Simulation summary

We ran revPBE+D3 on a neutral Cl-site vacancy (V_Cl) (site 3 of 3) in Mg₂Cl₃Br (space group P3m1, no. 156) (cell size N_atoms = 24) and found that its total spin magnetic moment of the cell is 1 μB and its largest single-site spin moment (m_max) is 0.032 μB.
When P replacing S (P_S) in CaBe₂CS (space group P3m1, no. 156) (1 in every 6, with +1.2% equibiaxial strain parallel to (0001) in the ordered crystal's frame) is calculated with DFT-PBEsol (remark: doubtful), the total spin magnetic moment of the cell is 0.001 μB and the largest single-site spin moment (m_max) is 0.000 μB.
When a neutral Zn-site vacancy (V_Zn) in stannite copper zinc germanium sulfide (space group I-42m, no. 121) (cell size N_atoms = 32) is calculated with BLYP+D3(BJ), the total spin magnetic moment of the cell is 0.024 μB and the largest single-site spin moment (m_max) is 0.002 μB.
We ran DFT-PBE on Sr replacing K (Sr_K) (site 2 of 3) in K₅Cl₄Br (space group R-3m, no. 166) (with 6.67% strontium) (remark: doubtful: the moment doesn't fit the electron count, so bands are partly filled on this k-mesh) and found that its total spin magnetic moment of the cell is 0.528 μB and its largest single-site spin moment (m_max) is 0.006 μB.
We ran DFT-PBEsol on neutral Se on the Ag site (Se_Ag) in tetragonal silver indium selenide (cell size N_atoms = 32) and found that its total spin magnetic moment of the cell is 1 μB and its largest single-site spin moment (m_max) is 0.337 μB.
When Bi replacing Ge (Bi_Ge) (site 2 of 2) in Ge₅SiN₈ (space group I-4, no. 82) (sublattice concentration 1/10) is calculated with DFT-PBEsol (remark: doubtful: the moment doesn't fit the electron count, so bands are partly filled on this k-mesh), the total spin magnetic moment of the cell is 0.778 μB and the largest single-site spin moment (m_max) is 0.190 μB.
When Se substituting for Cl in Ac2O2BrCl (space group P4mm) (1 in 4) is calculated with DFT-r2SCAN, the total spin magnetic moment of the cell is 1 μB and the largest single-site spin moment (m_max) is 0.637 μB.
We ran DFT-PBE on As replacing Si (As_Si) (site 8 of 9) in GeSi₃ (space group P3m1, no. 156) (sublattice concentration 1/36) (remark: doubtful: the moment doesn't fit the electron count, so bands are partly filled on this k-mesh) and found that its total spin magnetic moment of the cell is 0.731 μB and its largest single-site spin moment (m_max) is 0.022 μB.
We ran DFT-r2SCAN on a neutral Zr-site vacancy (V_Zr) in Sr₂ZrTiO₆ (space group I4/m, no. 87) (cell size N_atoms = 40) and found that its total spin magnetic moment of the cell is 4 μB and its largest single-site spin moment (m_max) is 0.632 μB.
We ran mBJ on Ga replacing Sn (Ga_Sn) (site 2 of 2) in Sn₃GeO₈ (space group Immm, no. 71) (sublattice concentration 1/6) and found that its total spin magnetic moment of the cell is 1 μB and its largest single-site spin moment (m_max) is 0.180 μB.
When neutral In on the As site (In_As) (site 2 of 2) in In₅NP₂As₂ (space group Cm, no. 8) (cell size N_atoms = 30) is calculated with SCAN (remark: doubtful), the total spin magnetic moment of the cell is 0.444 μB and the largest single-site spin moment (m_max) is 0.058 μB.
We ran AM05 on C replacing As (C_As) (site 3 of 3) in Al₅PAs₃Sb (space group R3m, no. 160) (sublattice concentration 1/12) (remark: doubtful) and found that its total spin magnetic moment of the cell is 0.004 μB and its largest single-site spin moment (m_max) is 0.001 μB.